Computed values

According to DFT-r2SCAN, Ni2Ga in P63/mmc has a net magnetic moment of 0.00 μB per atom. At the DFT-r2SCAN level, Li2InAlTe4 in I-4 shows a net magnetic moment of 0.00 μB per atom. According to r²SCAN+rVV10, BaAg2GeS4 in I-42m has a net magnetic moment of 0.00 μB per atom. At the DFT-r2SCAN level, hexagonal FeInO3 shows a net magnetic moment of 0.00 μB per atom.